DFT results

1. SrPb2O2Cl2 (C2/m): MN12-SX theoretical widest band gap in the vicinity of the Fermi level 3.403 eV, theoretical gap between the highest occupied and lowest unoccupied levels 3.403 eV
2. wurtzite-stannite MgCu2SiSe4, Rh substituting for Si (Rh_{Si}), 1/4 substitution: r²SCAN+D3(BJ) total magnetic moment per cell 1 μB, maximum atom-resolved spin moment 0.469 μB
3. MgCd6ZnSe8 (I-4m2), neutral Zn-on-Cd antisite, 32-atom cell, from the pure elements: DFT-r2SCAN ΔEf -0.05 eV
4. Y6FeSb2 (P-62m), Si substituting for Sb, 1 in 6: DFT (LDA) mean density of states in a window of roughly ±0.4 eV centred on EF 1.097 states/eV per atom, total magnetic moment per cell 0.000 μB, maximum atom-resolved spin moment 0.000 μB